DFT results

O vacancy occupied by a single H atom in amorphous In-Hf-Zn-O (In:Hf:Zn = 3:1:2), charge +1, with H bonded to In at 1.91 Å, In at 1.99 Å, and 2.68 Å from the nearest O / r2SCAN meta-GGA (remark: a learned potential made the glass; this method's wavenumbers just missed their lab check) / highest harmonic wavenumber of H 1390 cm-1 / Bader charge of H -0.49 e